Calculated properties

Formula & Symmetry & System & Theory & Remark & Result \\
\hline
m-zirconium oxide & - & Tc substitutional on Zr, charge 0, spin 3/2, about C1 symmetry, nucleus: Tc with 6 O at 1.94 to 2.16 Å, part of the defect and with the most spin & DFT-HSE06 & not checked against measurements & quadrupole coupling eQVzz/h of ⁹⁹Tc -11.7 MHz; field-gradient asymmetry η 0.31 \\
rutile MgF2 & P42/mnm & interstitial Fe, in the growth that favours it most, with chemical potentials relative to the elements of 0 eV for Fe & r2SCAN with HSE06 band edges & a lower state may be missing; not checked against measurements & formation energy with Fermi level at valence band top (charge +1) -0.62 eV; formation energy with Fermi level at valence band top (charge 0) 7.52 eV; formation energy with Fermi level at valence band top (charge -2) 25.44 eV \\
cubic boron monoarsenide & - & Hf at an interstitial site, lowest-energy state along the hop path & DD-r2SCAN & not checked against measurements & relaxation volume (charge 0) 27.7 Å³ \\
zinc-blende gallium monoarsenide & - & defect pair of an As-site vacancy and a Be substitutional on Ga, charge 0, Cs symmetry, local vibrational mode: the 3rd highest of 3 & HSE06 at r2SCAN's lattice & - & harmonic wavenumber (64-site cell, one k-point) 311 cm-1 \\
gas-phase reaction HfF(OMe)3 → Hf(OMe)3 + F & - & - & a collision-limit estimate on r2SCAN-D4//PBE0-D3(BJ) & not checked against measurements & log10 of an upper bound on the high-pressure rate constant in s⁻¹ (200 °C) -54.5; log10 of an upper bound on the high-pressure rate constant in s⁻¹ (300 °C) -41.8; log10 of an upper bound on the high-pressure rate constant in s⁻¹ (400 °C) -32.9 \\
H transfer to the surface (SiH3CH3* → SiH2CH3* + H*) on the Si-terminated TaSi2(10-12) slab with a preadsorbed Br layer of 7.9 atoms nm⁻² & - & in-plane cell area 1.53 nm² & rev-vdW-DF2 & this method missed its lab check on clean surfaces' barriers; the surface itself rearranges; an adsorbed state may be short-lived; the layer has a lower arrangement that the search missed; the layer rearranges into a higher form than its reference, and a lower one may exist; may include a further rebuilding of the surface; only an estimate, as no saddle converged & activation barrier from the adsorbed reactant 1.26 eV \\
a-Al2O3 between two TiN(001) contacts (5.2 extra O/nm²) & - & O atom (bonded to 1 Ti at 1.85 Å and 2 Al at 1.98 to 2.00 Å; bonded to the added Ti; 3.9 Å into the amorphous Al2O3 from the electrode's outer plane) at Ti on Al's site (2.2 Å into the amorphous Al2O3 from the electrode's outer plane) in a stack & LAK ΔSCF on r2SCAN geometries & atoms' shifts narrowly missed their lab check; one small model of the interface; the stack has a lower, rebuilt form; the shift's zero is unsure by a few tenths of an eV & core-level O 1s binding-energy shift (relative to the mean line 3 to 5.5 Å from the metal in the amorphous Al2O3 without the defect) -0.54 eV \\
the reaction Si2H6* → 2 SiH3* on Ni-terminated δ-Ni2Si(100) (axes b < a < c) precovered with 13.4 Si per nm² & - & 1.05 nm² cell & r2SCAN+rVV10//rev-vdW-DF2 & not checked against measurements; the surface itself rearranges & reaction energy (each species adsorbed separately) -2.00 eV \\
single silver adatom on aluminum (111) subjected to 3% in-plane biaxial compression & - & - & transition-state theory on PBEsol with r2SCAN+rVV10's prefactor & not checked against measurements; only a scale, as the barrier is under 3 kT & rate per path of hopping in the easiest direction (25 °C) 1.3e+11 s⁻¹; rate per path of hopping in the easiest direction (100 °C) 2.1e+11 s⁻¹; rate per path of hopping in the easiest direction (250 °C) 3.5e+11 s⁻¹; rate per path of hopping in the easiest direction (400 °C) 4.7e+11 s⁻¹ \\
CH2C(CH)CH2(ads) → CH2C(C)CH2(ads) + H(ads) on RuAl(110) with mixed Al/Ru termination & - & - & r2SCAN+rVV10//rev-vdW-DF2 & not checked against measurements; the slab's lower magnetic state isn't used & reaction energy (each species adsorbed separately) -0.12 eV \\
MoO2(OH)-OMoO2OH + 2 HF reaction (aqueous, Mo-O cleavage, MoO3 cluster model) & - & alternative to the lowest reaction path found, bond from metal to entering group formed first, 3 extra explicit waters, c(etchant) = 1 mol/L, etchant fragments already together & LC-ωPBE-D3(BJ)/SMD//B3LYP-D4 & this method missed its lab check; the metal has fewer neighbors than in many solids, so may react far more easily than its film; the metal may hold too few waters; ωB97M-V's barriers on metals are below measured ones; forms with a further bridge, which can be much lower, were left out & Gibbs energy barrier at 25 °C (largest rise from the reactants or any minimum reached first) 23.8 kJ/mol \\
bare InAs(111)B-(2×2) & - & reaction SiH4(g) → SiH3* + H* (dissociative adsorption) at two atoms of one trimer (bare As and bare As), A = 1.92 nm² per surface cell & RPBE//r2SCAN+rVV10 & r2SCAN+rVV10 missed its lab check on barriers & activation barrier (from the adsorbed state) 1.69 eV; transition-state energy (relative to the separated reactants) 1.88 eV; overall barrier (largest rise from any state to a later one) 1.88 eV \\
boron nitride (BN) & No. 216 & Se substitutional on N & DFT-r2SCAN & - & Bader charge of the Se atom (defect charge +1) -1.26 e \\
HfZrO4 & Pc & Al on Zr's site next to F on O's site, polar orthorhombic phase, Hf and Zr in alternate (001) planes, charge +1, spin 1/2, on the O site with 2 Hf and 1 Zr at a mean 2.11 Å, about C1 symmetry, nucleus: Zr with 7 O at 2.08 to 2.26 Å, 3.6 Å from the atom with the most spin & r2SCAN on HSE06 geometries & a lower, rearranged state exists; the isotropic part is numerically unsure by about 3 MHz; the isotropic part lacks core polarization; in a test radical the isotropic part was over 25% off the all-electron value & isotropic ⁹¹Zr hyperfine coupling a 5.76 MHz \\
cubic gallium monophosphide & - & Cr substitutional on Ga, defect charge -1, spin moment 4 μB, concentration 1·10²⁰ cm⁻³, neglecting scattering by free electrons and holes & HSE06 (partly with r2SCAN force constants) + T-matrix and Boltzmann transport & the same calculation in r2SCAN missed its lab check on dopants that give free carriers; leaves out scattering by the defect's spin or reorientation; rough, as its electronic state depends on the k-points & mean phonon-defect scattering rate from the mass change alone (0.5 THz) 0.00057 ns⁻¹; mean phonon-defect scattering rate from the mass change alone (1 THz) 0.010 ns⁻¹; mean phonon-defect scattering rate from the mass change alone (1.5 THz) 0.060 ns⁻¹; mean phonon-defect scattering rate from the mass change alone (2 THz) 0.26 ns⁻¹; mean phonon-defect scattering rate from the mass change alone (3 THz) 3.7 ns⁻¹ \\
the reaction Ir(Cp)* + O* → Ir(cyclo[CCHCHCHCH])* + OH* on Ir(211) & - & - & harmonic transition-state theory on optB88-vdW//rev-vdW-DF2 & the same calculation in rev-vdW-DF2 missed its lab check on barriers; an adsorbate's ring lies on the surface, and has nearly left its metal & log10 of the backward rate constant in s⁻¹ (300 °C, per site at unit coverages) 4.7 \\